DFT-r2SCAN run on ordered ScZr0.5Ti0.5N2 (P2/m, no. 10) finished: nearest neighbours (Ti–N) = 2.19 Å, nearest neighbours (Sc–N) = 2.22 Å, nearest neighbours (Zr–N) = 2.23 Å
DFT-r2SCAN run on Hf2ULi2S6 (C2/m, no. 12) finished: nearest neighbours (Li–S) = 2.56 Å, nearest neighbours (Hf–S) = 2.57 Å, nearest neighbours (U–S) = 2.74 Å
DFT-r2SCAN run on CuCo2Y2 (Immm, no. 71) finished: nearest neighbours (Co–Co) = 2.36 Å, nearest neighbours (Co–Cu) = 2.51 Å, nearest neighbours (Y–Co) = 2.91 Å
DFT-r2SCAN run on Al3PtHf3Ge2 (P-62m, no. 189) finished: nearest neighbours (Pt–Al) = 2.55 Å, nearest neighbours (Al–Ge) = 2.62 Å, nearest neighbours (Hf–Pt) = 2.74 Å
DFT-r2SCAN run on Al8GaZn2 (C2/m, no. 12) finished: nearest neighbours (Zn–Al) = 2.77 Å, nearest neighbours (Al–Al) = 2.79 Å, nearest neighbours (Ga–Al) = 2.82 Å
DFT-r2SCAN run on Ca2IrP2 (C2/m) finished: nearest neighbours (P–P) = 2.22 Å, nearest neighbours (Ir–P) = 2.27 Å, nearest neighbours (Ca–P) = 2.97 Å
DFT-r2SCAN run on GaAgCa2F8 (Cmmm, no. 65) finished: nearest neighbours (Ga–F) = 1.88 Å, nearest neighbours (Ag–F) = 2.20 Å, nearest neighbours (Ca–F) = 2.23 Å
r2SCAN+U run on InCuBaF7 (C2/c, no. 15) finished: nearest neighbours (Cu–F) = 1.86 Å, nearest neighbours (In–F) = 2.02 Å, nearest neighbours (Ba–F) = 2.67 Å
DFT-r2SCAN run on SrPt3Al5 (Cmcm) finished: nearest neighbours (Pt–Al) = 2.45 Å, nearest neighbours (Sr–Pt) = 3.45 Å
r2SCAN+U run on Ti11MgO20 (Pm, no. 6) finished: nearest neighbours (Ti–O) = 1.82 Å, nearest neighbours (Mg–O) = 2.00 Å
DFT-r2SCAN run on RhNi2Ta (Amm2, no. 38) finished: nearest neighbours (Ni–Ni) = 2.56 Å, nearest neighbours (Ni–Rh) = 2.56 Å, nearest neighbours (Ta–Ni) = 2.58 Å, nearest neighbours (Ta–Rh) = 2.61 Å
DFT-r2SCAN run on AlW4S8 (F-43m) finished: nearest neighbours (Al–S) = 2.27 Å, nearest neighbours (W–S) = 2.35 Å
DFT-r2SCAN run on AgMg3Ca (Cmmm, no. 65) finished: nearest neighbours (Mg–Ag) = 2.72 Å, nearest neighbours (Ca–Ag) = 3.15 Å
r2SCAN+U run on Cu11Mn13O32 (C2/m) finished: nearest neighbours (Mn–O) = 1.89 Å, nearest neighbours (Cu–O) = 1.98 Å
r2SCAN+rVV10 run on C12H13ClN2O3 (P21) finished: nearest neighbours (C–H) = 1.08 Å, nearest neighbours (O–N) = 1.22 Å, nearest neighbours (C–N) = 1.31 Å, nearest neighbours (C–O) = 1.31 Å, nearest neighbours (C–C) = 1.39 Å, nearest neighbours (C–Cl) = 1.68 Å
DFT-r2SCAN run on CoDyGe (Pnma, no. 62) finished: nearest neighbours (Co–Ge) = 2.45 Å, nearest neighbours (Dy–Co) = 2.85 Å
DFT-r2SCAN run on Pd12GaSb3 (P4/mmm) finished: nearest neighbours (Pd–Ga) = 2.75 Å, nearest neighbours (Pd–Pd) = 2.75 Å, nearest neighbours (Pd–Sb) = 2.79 Å
r2SCAN+U run on Ni2MgO4 (I41/amd, no. 141) finished: nearest neighbours (Ni–O) = 1.89 Å, nearest neighbours (Mg–O) = 1.96 Å
r2SCAN+rVV10 run on C19H16N2 (P-1) finished: nearest neighbours (H–N) = 1.03 Å, nearest neighbours (C–H) = 1.08 Å, nearest neighbours (C–N) = 1.33 Å, nearest neighbours (C–C) = 1.39 Å
DFT-r2SCAN run on Zr2PuLi2Se6 (C2/m, no. 12) finished: nearest neighbours (Li–Se) = 2.71 Å, nearest neighbours (Zr–Se) = 2.71 Å, nearest neighbours (Pu–Se) = 2.89 Å
r2SCAN+rVV10 run on Pd2Rb3Br7 (I4/mmm, no. 139) finished: nearest neighbours (Pd–Br) = 2.60 Å, nearest neighbours (Rb–Br) = 3.39 Å
r2SCAN+rVV10 run on C12H6F2N2O2 (P-1, no. 2) finished: nearest neighbours (H–N) = 1.02 Å, nearest neighbours (C–H) = 1.08 Å, nearest neighbours (C–N) = 1.16 Å, nearest neighbours (C–F) = 1.34 Å, nearest neighbours (C–C) = 1.37 Å, nearest neighbours (C–O) = 1.38 Å
DFT-r2SCAN run on Al2AgMg2 (C2/m, no. 12) finished: nearest neighbours (Ag–Al) = 2.62 Å, nearest neighbours (Mg–Ag) = 2.83 Å
DFT-r2SCAN run on CmBS3 (Pna21, no. 33) finished: nearest neighbours (B–S) = 1.80 Å, nearest neighbours (Cm–S) = 2.87 Å